Computed values

lone Cu atom on a free-standing 1H-MoS2 sheet, one layer thick, with Re substituting for one Mo, where it lands by r²SCAN+rVV10 -> QTAIM charge of Cu 0.51 e, atomic moment of copper by Hirshfeld analysis 0.17 Bohr magnetons, total spin magnetic moment 2 Bohr magnetons, shortest Cu–S interatomic distance 2.21 Å, shortest Cu–Mo interatomic distance 2.72 Å
bare Cu(111), surface Cu atom (bonded to 9 Cu, and to Si of the adsorbate; 0.1 Å above the adsorbate-free surface's top heavy atom) beside reacted Si2Cl6 (split into Cl5Si2 (on Cu) and Cl (on Cu)), coverage 1.14 per nm² by r²SCAN on r²SCAN+rVV10 geometries (remark: other products may be lower) -> atoms-in-molecules (AIM) charge on Cu in the ground state 0.07 e, Bader charge on Cu in the core-hole state, including the charge of the hole 0.57 e
Cu_i in amorphous Si2N2O, charge 0, mean over cells' lowest sites by DFT (r2SCAN) (remark: a learned potential made the glass; charge or spin leaves the guest in some cells; an electronic state is unsure; the guest binds to a flaw of the glass in some cells) -> QTAIM charge of Cu 0.51 e, total spin magnetic moment 1 Bohr magnetons
interstitial Cu in fluorinated silica glass (SiOF) containing 7% F, charge 0, mean over cells by DFT (r2SCAN) (remark: the glass is a bond-switching model) -> q_Bader(Cu) at the migration saddle 0.16 e, net spin moment at the migration saddle point 1 Bohr magnetons, distance between Cu and the closest neighboring atom in the activated state of migration 2.44 Å, transition-state strain energy of the glass matrix for migration 0.19 eV
Cu_i in amorphous NbN, relaxed from the largest voids, mean over sites by DFT (r2SCAN) (remark: a learned potential made the glass) -> QTAIM charge of Cu at the equilibrium position 0.03 e, Bader volume of Cu at its equilibrium site 13.3 Å³, magnetic moment of Cu at rest (not at a saddle point) 0.0 Bohr magnetons, nearest-neighbour distance from Cu at its equilibrium position 1.96 Å
an extra Cu atom in amorphous As2Se3, charge +1, mean over cells by DFT (r2SCAN) (remark: a learned potential made the glass; the guest binds to a flaw of the glass in some cells) -> Bader charge on the copper (Cu) atom before migration 0.42 e, net spin moment at the start of migration 0 Bohr magnetons, dNN(Cu) in the initial state of migration 2.38 Å, E_strain of the glass (initial state of migration) 0.51 eV
Ir (space group Fm-3m), vacancy-assisted Cu migration, on Ir's site, paired with a vacancy of Ir by DFT (r2SCAN) -> Bader charge on Cu in the most stable configuration 0.38 e, magnetic moment of Cu in the lowest-energy state 0.0 Bohr magnetons, relaxation volume in the lowest-energy state -7.2 Å³, shortest Cu-Ir distance in the lowest-energy state 2.71 Å
Cu_i in amorphous Sc2O3, charge +2, mean over cells' lowest sites by DFT (r2SCAN) (remark: a learned potential made the glass) -> QTAIM charge of Cu 1.06 e, total spin magnetic moment 1 Bohr magnetons